Calculations on NaGdBr4 (P-1) with r2SCAN+rVV10 yield a mean spins with what they induce (Gd) of 7 μB.